{"compound": "K2HgSiS4", "space_group": "No. 82", "system": "gap: HSE06, wavelength: 1064, thickness: 500", "method": "an independent-particle absorption spectrum (PBE, shifted to HSE06's gap)", "computed height of the onset of absorption above the band gap [eV]": 0.23, "spread of the onset of absorption between polarisations [eV]": 0.32, "absorption coefficient at 1064 nm [per μm]": 0.00, "limiting solar efficiency of a film 500 nm thick [%]": 2.5, "refractive index at 1064 nm": 2.23, "birefringence at 1064 nm": 0.146}
{"compound": "Sn2OF2", "space_group": "No. 12", "system": "gap: G0W0, wavelength: 589, thickness: 500", "method": "an independent-particle absorption spectrum (r2SCAN, shifted to G0W0's gap)", "computed height of the onset of absorption above the band gap [eV]": 0.12, "refractive index at 589 nm": 2.00, "birefringence at 589 nm": 0.156}
{"compound": "K2Lu2HfO6", "space_group": "No. 12", "system": "gap: HSE06, wavelength: 589, thickness: 500", "method": "an independent-particle absorption spectrum (r2SCAN+rVV10, shifted to HSE06's gap)", "computed height of the onset of absorption above the band gap [eV]": 0.08, "spread of the onset of absorption between polarisations [eV]": 0.20, "absorption coefficient at 589 nm [per μm]": 0.00, "limiting solar efficiency of a film 500 nm thick [%]": 0.0, "refractive index at 589 nm": 1.83, "birefringence at 589 nm": 0.104}
{"compound": "K12Ti2SiS12", "space_group": "No. 114", "system": "gap: HSE06, wavelength: 589, thickness: 500", "method": "an independent-particle absorption spectrum (r2SCAN, shifted to HSE06's gap)", "computed height of the onset of absorption above the band gap [eV]": 0.03, "refractive index at 589 nm": 2.00, "birefringence at 589 nm": 0.035}